Simulation summary

| Crystal | Space group | System | Method | Remark | Result |
|---|---|---|---|---|---|
| rutile-phase GeO$_2$ (space group P42/mnm) with 2.08% of the O atoms replaced by F (1.5×10²¹ cm⁻³) | - | periodic array of neutral dopants, at the undoped r2SCAN lattice, no spin-orbit coupling | HSE06 on r²SCAN geometries | not checked against measurements | root-mean-square matrix element for electron scattering by dopants, multiplied by the cell volume, at wavevector transfer 0.73 Å⁻¹ and 1.54 eV from the band edge 30 eV Å³ |
| cubic Sc2O3 | Ia-3 | interstitial H, net spin 1 μB at charge 0 and 0 μB at charge -1 | r²SCAN + one-dimensional multiphonon theory with HSE06 coupling | one charge is never the lowest (negative U); such values missed their lab check badly, and real capture can be far faster | electron-capture cross section of the 0 charge state at 300 K, direct multiphonon process 7.5e-21 cm² |
| amorphous In-Ga-Zn oxide (In:Ga:Zn = 10:1:1) | - | In atom (with a share of the trapped electrons; neighbours O at 2.13, 2.19, 2.30, 2.35 and 2.58 Å; nearest metal In at 3.20 Å; 2.01 Å from the defect) at an O vacancy (charge 0; the missing O was bonded to 4 In; nearest metals In at 1.8 Å, In at 2.0 Å, In at 2.4 Å, In at 2.7 Å and In at 3.9 Å) | HSE06 on r²SCAN geometries | such values missed their lab check, which had only other elements; a learned potential made the glass | ¹¹⁵In NQCC (C_Q) 151 MHz; quadrupolar asymmetry parameter η$_Q$ 0.44 |
| hexagonal La$_2$O$_3$ | #164 | C-for-O substitution, charge 0, spin 1, on the O site with 6 La at a mean 2.73 Å, about C2h symmetry, nucleus: O with 4 La at 2.36 to 2.43 Å, 4.6 Å from the atom with the most spin, mean of 4 alike | DFT-HSE06 | - | ¹⁷O principal hyperfine coupling constant (smallest in magnitude) -0.10 MHz; ¹⁷O principal hyperfine coupling constant (middle by magnitude) -0.32 MHz; ¹⁷O principal hyperfine coupling constant (largest in magnitude) -0.93 MHz; core spin-polarisation contribution to A$_{iso}$(¹⁷O) 0.18 MHz |
| m-HfO$_2$ | - | Ti-for-Hf substitution adjacent to a N-for-O substitution, charge 0, spin 1/2, on the O site with 3 Hf at a mean 2.08 Å, about C1 symmetry, nucleus: Hf with 6 O at 2.04 to 2.24 Å and 1 N at 2.16 Å, 2.16 Å from the atom with the most spin | DFT-HSE06 | hardly checked against measurements for such a metal; this charge is never the stable one; the isotropic part lacks core polarization | ¹⁷⁷Hf isotropic hyperfine parameter a$_{iso}$ -18.4 MHz; ¹⁷⁷Hf dipolar HFC A$_{dip}$ (A∥ = A$_{iso}$ + 2A_dip) 1.24 MHz |
| ligand redistribution WHBr$_4$(g) + BH$_3$(g) → WH$_2$Br$_3$(g) + BH$_2$Br(g) | - | - | ωB97X-D3(BJ) | - | W–Br interatomic distance for the bond that reacts in the first reactant 2.42 Å; first-reactant Mayer bond order for the W–Br bond that undergoes reaction 1.16; Hirshfeld partial charge on the W atom of the first reactant 0.38 e; length of the reacting B–H bond in the second reactant 1.20 Å; Mayer's bond order for the reacting boron-hydrogen bond in the second-listed reactant 0.98; B Hirshfeld charge (reactant 2) 0.18 e |
| Ga-Zn-O in the amorphous phase (Ga:Zn at. ratio 1:5) | - | Zn atom (bonded to 4 O; 2.46 Å from the defect) at interstitial H (charge -1; as a hydroxyl; nearest metals Zn at 2.4 Å, Zn at 2.4 Å, Zn at 2.5 Å, Ga at 2.6 Å and Zn at 2.8 Å) | LAK on r²SCAN geometries | such values missed their lab check; a learned potential made the glass; metals trap two of the electrons, and in HSE06 such forms are almost never as stable as charge +1 | ⁶⁷Zn C_Q -22.0 MHz |
| molecule of O$_2$ occupying an interstice in an amorphous oxide of Ga and Zn in the atomic ratio 2:1 | - | at a site beside a void where it rests at charge 0 as a triplet O2 molecule, with O bonded to no metal, and O bonded to no metal | DFT-HSE06 | a learned potential made the glass; not checked against measurements, and a related check on crystals missed; one site in one model | (0/−2) defect level below the bottom of the conduction band 0.66 eV; (0/−1) defect level below the bottom of the conduction band 0.40 eV; (−1/−2) defect level below the bottom of the conduction band 0.91 eV |
| Al/Cl co-substituted tetragonal ZrO$_2$ of space group P42/nmc, with Al on 6.25% of cation sites and Cl on 3.12% of anion sites | - | stress-free, one quasi-random Zr30Al2O62Cl2 cell | r²SCAN+rVV10 | not checked against measurements | shortest edge length of the pseudo-cubic unit cell 5.099 Å; median of the three pseudocubic lattice parameters 5.103 Å; long-axis lattice parameter of the pseudocubic cell 5.248 Å |
| H$_3$PO$_4$-induced Hf–O bond scission in Hf(OH)$_3$-OSi(OH)$_3$ (a cluster representing hafnium silicate) in water | - | 3 further explicit waters, etchant at 1 mol/L, a path on which the metal first binds the new group | PBE0-D3(BJ)/SMD//B3LYP-D4 | this method missed its lab check; includes the metal's uptake of water; the metal may hold too few waters; forms with a further bridge, which can be much lower, were left out | G(TS1) − G(separated reactants) for Hf–O formation at 25 °C -21.9 kJ mol⁻¹; G$_{rel}$ of the product complex (25 °C, reference: infinitely separated reactants) -60.2 kJ mol⁻¹ |
| rutile SnO$_2$ | - | In-for-Sn substitution adjacent to an Al-for-Sn substitution, charge -1, spin 1/2, about Cs symmetry, nucleus: In with 6 O at 2.11 to 2.31 Å, part of the defect, 2.31 Å from the atom with the most spin | DD-PBE0 on HSE06 geometries | the isotropic part lacks core polarization | A$_{iso}$(¹¹⁵In) -49.6 MHz; anisotropic ¹¹⁵In hyperfine interaction constant b (A∥ = a + 2b) -2.03 MHz |
| amorphous InGaZnO4 | - | O atom (bonded to 2 In and 1 Ga; 3.34 Å from the defect) at an O vacancy with one H 3.4 Å away (charge -1; as H on metal; the missing O was bonded to 3 In and 1 Ga; the metals nearest to the vacant site are Ga at 1.5 Å, Zn at 1.9 Å, Ga at 2.2 Å, Zn at 3.2 Å and Ga at 3.3 Å) | HSE06 on r²SCAN geometries | such values missed their lab check; a learned potential made the glass; metals trap two of the electrons, and in HSE06 such forms are almost never as stable as charge +1 | electric quadrupole coupling constant C_Q of the O-17 nucleus 5.62 MHz |